Simulation summary

Li2MnC2O8 [P-1, triclinic] was studied in r2SCANh, where its net magnetization equals 0.0 μ_B/atom.
Within r2SCAN+U+rVV10, YNiO5P [P2_1/c, monoclinic] is found to have a net magnetization of 0.0 μ_B/atom.
Within r2SCAN+rVV10, CoBiYS5 [Pmn2_1, orthorhombic] is found to have a net magnetization of 0.0 μ_B/atom.
Pd3CoMoP5 [P2_1, monoclinic] was studied in r2SCAN+rVV10, where its net magnetization equals 0.0 μ_B/atom.
Within r2SCAN+rVV10, SF2 [P42/mnm] is found to have a net magnetization of 0.0 μ_B/atom.
Rh3CoO6 [R3m, rhombohedral] was studied in DFT (r2SCAN) (remark: the magnetic order is undecided), where its net magnetization equals 0.0 μ_B/atom.
VCrGaN [Pnma] was studied in DFT (r2SCAN), where its net magnetization equals 0.0 μ_B/atom.
Within DFT (r2SCAN), TiBeLiF7 [R3, rhombohedral] is found to have a net magnetization of 0.0 μ_B/atom.
Nb5Sr4O15 [C2/m, monoclinic] was studied in DFT (r2SCAN), where its net magnetization equals 0.0 μ_B/atom.
Within DFT (r2SCAN), MnNbB2 [Pnma, orthorhombic] is found to have a net magnetization of 0.0 μ_B/atom.
MgAlSb [P4/nmm] was studied in r2SCAN+rVV10, where its net magnetization equals 0.0 μ_B/atom.
YHfGe2N5 [P21/c] was studied in DFT (r2SCAN), where its net magnetization equals 0.0 μ_B/atom.
AlCa2Li9NF13 [I4mm, tetragonal] was studied in DFT (r2SCAN), where its net magnetization equals 0.0 μ_B/atom.
Ag3LiSe2 [P-3m1, trigonal] was studied in r2SCAN+D4, where its net magnetization equals 0.0 μ_B/atom.
Within DFT (r2SCAN), Mo2Mn4Zn3Al2B2 [Cmmm] is found to have a net magnetization of 0.0 μ_B/atom.
Within DFT (r2SCAN), Fe2BaGe2 [I4/mmm, tetragonal] is found to have a net magnetization of 0.0 μ_B/atom.
RuSn2Se6 [I4/mmm, tetragonal] was studied in r2SCAN+rVV10, where its net magnetization equals 0.0 μ_B/atom.
MgZn2Se3 [Cmc21] was studied in DFT (r2SCAN), where its net magnetization equals 0.0 μ_B/atom.
Within DFT (r2SCAN), beta-strontium cyanamide [R-3m, rhombohedral] is found to have a net magnetization of 0.0 μ_B/atom.
Within r2SCAN+rVV10, BiCd4NaAs4 [P2/m, monoclinic] is found to have a net magnetization of 0.0 μ_B/atom.
Fe2Rh3Al5 [P4/mmm] was studied in DFT (r2SCAN), where its net magnetization equals 0.0 μ_B/atom.
Within r2SCAN+rVV10, AlGaNi2S5 [P-3m1, trigonal] (remark: the magnetic order is undecided) is found to have a net magnetization of 0.2 μ_B/atom.
Within DFT (r2SCAN), Co4Fe3Ge [P4/mmm, tetragonal] is found to have a net magnetization of 2.0 μ_B/atom.
Within DFT (r2SCAN), NiY2Si2 [C2/m, monoclinic] is found to have a net magnetization of 0.1 μ_B/atom.